Ac3 Fe2 Li1 O9 in P-3m1; r²SCAN+U; 2p orbital population per O atom (occupied states): 4.8; E_F-referenced center of mass of the occupied O 2p partial DOS: -2.86 eV
Au2 Br6 Hf1 in C2/c; r²SCAN+rVV10; 5d orbital population per Au atom (occupied states): 9.7; occupied Au 5d band center relative to the valence band maximum: -2.41 eV; 5d orbital population per Hf atom (occupied states): 2.5; 4p orbital population per Br atom (occupied states): 5.3; occupied Br 4p band center relative to the valence band maximum: -3.02 eV
NH4CrF4 in P42/mbc; r²SCAN+U+rVV10; 2p orbital population per F atom (occupied states): 5.6; occupied F 2p band center relative to the valence band maximum: -3.55 eV
Y3NTe3 in Pnma; r²SCAN+rVV10; 5p orbital population per Te atom (occupied states): 4.6; occupied Te 5p band center relative to the valence band maximum: -2.26 eV
Ba2LaNbO6 in C2/m; r2SCAN; 4d orbital population per Nb atom (occupied states): 2.5; occupied Nb 4d band center relative to the valence band maximum: -2.99 eV; 2p orbital population per O atom (occupied states): 5.0; occupied O 2p band center relative to the valence band maximum: -1.46 eV
ordered Cs0.5Rb0.5TlI4 in I-4; r²SCAN+rVV10; 6p orbital population per Tl atom (occupied states): 1.5; 5p orbital population per I atom (occupied states): 5.3; occupied I 5p band center relative to the valence band maximum: -1.07 eV
Gd1 La2 Mg3 Pt1 Rh2 in Amm2; r2SCAN; 4f orbital population per Gd atom (occupied states): 7.0; E_F-referenced center of mass of the occupied Gd 4f partial DOS: -5.44 eV; 4d orbital population per Rh atom (occupied states): 8.5; E_F-referenced center of mass of the occupied Rh 4d partial DOS: -2.29 eV; 5d orbital population per Pt atom (occupied states): 9.3; E_F-referenced center of mass of the occupied Pt 5d partial DOS: -3.49 eV
Br6 In2 Pu1 Rb1 in R3; r²SCAN+U; 4p orbital population per Rb atom (occupied states): 6.0; occupied Rb 4p band center relative to the valence band maximum: -10.39 eV; 5s orbital population per In atom (occupied states): 1.9; occupied In 5s band center relative to the valence band maximum: -2.37 eV; 5p orbital population per In atom (occupied states): 0.8; 6d orbital population per Pu atom (occupied states): 1.8
ordered Pt3In0.75Al0.25 in P4/mmm; r2SCAN; 5d orbital population per Pt atom (occupied states): 9.0; E_F-referenced center of mass of the occupied Pt 5d partial DOS: -3.23 eV; 5s orbital population per In atom (occupied states): 1.2; E_F-referenced center of mass of the occupied In 5s partial DOS: -6.34 eV; 5p orbital population per In atom (occupied states): 2.0; E_F-referenced center of mass of the occupied In 5p partial DOS: -4.73 eV
Li2 O15 U3 V2 in I41/amd; r2SCAN; 6d orbital population per U atom (occupied states): 1.6; occupied U 6d band center relative to the valence band maximum: -2.98 eV; 5f orbital population per U atom (occupied states): 2.6; occupied U 5f band center relative to the valence band maximum: -1.58 eV; 3d orbital population per V atom (occupied states): 2.9; occupied V 3d band center relative to the valence band maximum: -3.15 eV
Cu3PuSe3 in R-3; r2SCAN; 3d orbital population per Cu atom (occupied states): 9.8; occupied Cu 3d band center relative to the valence band maximum: -2.58 eV; 6d orbital population per Pu atom (occupied states): 2.2; 5f orbital population per Pu atom (occupied states): 5.4; occupied Pu 5f band center relative to the valence band maximum: -1.14 eV; 4p orbital population per Se atom (occupied states): 4.7
Li8 O6 Pt1 in R-3; r2SCAN; 5d orbital population per Pt atom (occupied states): 7.7; occupied Pt 5d band center relative to the valence band maximum: -3.60 eV; 2p orbital population per O atom (occupied states): 5.3; occupied O 2p band center relative to the valence band maximum: -2.75 eV
Pt1 Sn3 Y3 in C2/m; r2SCAN; 4d orbital population per Y atom (occupied states): 2.1; E_F-referenced center of mass of the occupied Y 4d partial DOS: -2.05 eV; 5d orbital population per Pt atom (occupied states): 9.0; E_F-referenced center of mass of the occupied Pt 5d partial DOS: -3.59 eV; 5s orbital population per Sn atom (occupied states): 1.3; E_F-referenced center of mass of the occupied Sn 5s partial DOS: -7.79 eV
Ba4 N5 Np1 in I4; r2SCAN; 5p orbital population per Ba atom (occupied states): 5.9; occupied Ba 5p band center relative to the valence band maximum: -12.87 eV; 6d orbital population per Np atom (occupied states): 2.2; occupied Np 6d band center relative to the valence band maximum: -2.76 eV; 5f orbital population per Np atom (occupied states): 3.7; occupied Np 5f band center relative to the valence band maximum: -1.71 eV
Ge2 Ta1 Zr2 in P4/mbm; r2SCAN; 4d orbital population per Zr atom (occupied states): 3.2; E_F-referenced center of mass of the occupied Zr 4d partial DOS: -2.12 eV; 5d orbital population per Ta atom (occupied states): 4.0; E_F-referenced center of mass of the occupied Ta 5d partial DOS: -1.62 eV; 4s orbital population per Ge atom (occupied states): 1.3; E_F-referenced center of mass of the occupied Ge 4s partial DOS: -9.35 eV
Sr5In2As in I4/mcm; r2SCAN; 4p orbital population per As atom (occupied states): 4.8; E_F-referenced center of mass of the occupied As 4p partial DOS: -2.00 eV